HISS gives interstitial O in amorphous Ga-Zn-O with an Ga/Zn atomic ratio of 1/2 (site whose relaxed q = 0 state is a peroxy group, bonds in Å: first O to Ga 1.86 and Zn 2.09, second O to Zn 1.91 and 2.12) (remark: a learned potential made the glass; not checked against measurements, and a related check on crystals missed; one site in one model) a transition level below conduction band (0/-2) of 1.70 eV and a transition level above valence band (0/-2) of 1.96 eV.

hybrid DFT (HSE06) gives C_Al in cubic ordered In0.25Al0.75As (P-43m) (chemically ordered alloy, elemental reservoirs (Δμ_i = 0 for all species)) (remark: not checked against measurements) a formation energy with Fermi level in mid gap of 5.70 eV, a most stable charge with Fermi level in mid gap of 1 e, a formation energy with Fermi level at valence band top (charge +1) of 4.62 eV, a formation energy with Fermi level at valence band top (charge 0) of 6.00 eV, a formation energy with Fermi level at valence band top (charge -1) of 7.67 eV and a formation energy with Fermi level at valence band top (charge -2) of 9.67 eV.

LAK on r²SCAN geometries gives a Ga atom (neighbours O at 1.83, 1.83 and 1.94 Å; H at 1.58 Å; nearest metal Ga at 3.05 Å; 1.58 Å from the defect) at an O vacancy holding one H (charge +1; as H on metal; the missing O was bonded to 3 Ga; nearest metals Ga at 1.9 Å, Ga at 2.2 Å, Ga at 2.6 Å, Ga at 2.7 Å and Ga at 2.9 Å) in amorphous Ga2O3 (a-Ga2O3) (remark: such values missed their lab check; a learned potential made the glass; the sign means little, as η is near 1) a quadrupole coupling C_Q of ⁷¹Ga of -26.5 MHz and a field-gradient asymmetry η of 0.91.

HISS predicts that Y on Zr's site next to a vacancy of O in HfZrO4 (Pc) (on the O site with 1 Hf + 2 Zr neighbours at a mean 2.11 Å, net spin 1 μB at charge -2 and 0 μB at charge -3) (remark: one charge is never the lowest (negative U); the pair isn't bound at some charges) has a mass-weighted displacement ΔQ between the charge states (-2/-3) of 4.12 amu^½ Å and a largest displacement of an atom between the charge states (-2/-3) of 0.37 Å.

rev-vdW-DF2 gives a bilayer of MoSiGeN4 (N-Ge-N-Mo-N-Si-N from the bottom) on WSi2N4 in AbBcBbA AbBcBbA stacking (site order bottom to top, uppercase = anion, coherently strained layers) (remark: not checked against measurements) an energy relative to AbBcBbA BcCaCcB stacking of 59.44 meV per unit cell, an interlayer spacing between the facing atomic planes of 3.442 Å and an electrostatic potential step (vacuum above minus below) of 554.8 mV.

optB88-vdW//rev-vdW-DF2 predicts that CHC(a) → CH(a) + C(a), Ni2Al3(10-11), Al termination (remark: the same calculation in rev-vdW-DF2 missed its lab check) has an activation barrier from the adsorbed reactant of 1.41 eV.

LC-ωPBE-D3(BJ)/SMD//B3LYP-D4 predicts that the aqueous cleavage of the Si-Ge bond of Si(OH)2-Ge on an edge of a ten-atom cage cut from silicon and capped with H, as on a (100) face, with Si elsewhere (a cluster model of SiGe) by OH⁻ (3 further explicit waters, etchant at 1 mol/L, associative path) (remark: this method missed its lab check; the change with temperature is unreliable; ωB97M-V's barriers for Ge and SiGe are far above those from measured etch rates) has a log10 of the Eyring rate per bond in s⁻¹ (80 °C, 1 mol/L of etchant) of 2.8.

DFT (r2SCAN) gives the Zr_Al-Y_Al complex in alpha-Al2O3 (R-3c) (net charge +1 e) (remark: such values missed their lab check) an initial-state O 1s binding-energy shift from the perfect crystal (mean over 3 atoms 1.6 Å from the defect's centre) of 0.44 eV, an initial-state O 1s binding-energy shift from the perfect crystal (mean over 3 atoms 2.8 Å from the defect's centre) of 0.06 eV, an initial-state O 1s binding-energy shift from the perfect crystal (mean over 3 atoms 3.0 Å from the defect's centre) of 0.77 eV and an initial-state O 1s binding-energy shift from the perfect crystal (mean over 3 atoms 4.4 Å from the defect's centre) of 0.50 eV.

r²SCAN on r²SCAN+rVV10 geometries gives intact adsorbed MoO2Cl2 on hydroxylated anatase TiO2 (001) facet with 4.7 singly coordinated OH groups per nm² (adsorbed at an areal density of 0.78/nm²) (remark: the real surface's full reconstruction is left out) a shift of the vacuum level by the adsorbate (relative to the adsorbate-free surface) of -0.04 eV.

DFT (r2SCAN) predicts that bismuth interstitial in amorphous Ta50Si20N30 (inserted into the largest voids, then relaxed, average over sites) (remark: this method missed its lab check; a learned potential made the glass; single hops understate the barrier to diffusion) has a barrier of the easiest single hop of 2.61 eV.

ωB97M-V/SMD//B3LYP-D4 predicts that the first transition state in the aqueous oxidation of the Si-Si bond of Si(OH)3-SiH2BH3⁻ (a cluster model of boron-doped silicon) by peracetic acid (3 further explicit waters, etchant at 1 mol/L, multistep oxidation; at this point: Si-O forms) has a Si-Si Wiberg bond order (bond to the leaving group) of 0.90, an intrinsic atomic orbital charge on the central Si of 1.46 e, an intrinsic atomic orbital charge on the leaving Si of 0.26 e and a Si-O Wiberg bond order (forming bond) of 0.23.

ωB97X-D3(BJ) predicts that the TaH3(CH3O)2 + H2 → TaH4(CH3O) + CH3OH protolysis transition state in the gas phase (reaction path with 2S+1 = 1) has a magnitude of the imaginary frequency of 1195 cm-1, a Ta-H distance (additional bond between the two reactants) of 2.11 Å, a Ta-H Mayer bond order (additional bond between the two reactants) of 0.20 and a total Hirshfeld charge on the first reactant's atoms of 0.01 e.